In2Ba3O5F2 [I4/mmm]
functional: Meep, on r²SCAN with the gap of HSE06
flat-lens zone efficiency at λ = 532 nm: 20.4 %

Pt7LuSr2P3 [I-4m2]
functional: the Boltzmann equation for a metal (r²SCAN, scaled by Ziman's formula, with PBEsol's spin-orbit correction)
electrical resistivity due to phonon scattering at 77 K in the Ziman approximation, using r2SCAN with any correction for spin-orbit interaction: 12.13 μΩ-cm

ZnCu2GeTeS3 [Cm]
functional: r2SCAN
lattice contribution to the thermal conductivity at room temperature, maximized over direction (Boltzmann equation, r2SCAN functional): 7.53 W m-1 K-1

Hg2PmTe [Cmcm]
functional: r²SCAN+rVV10
E_f: -0.9 eV atom⁻¹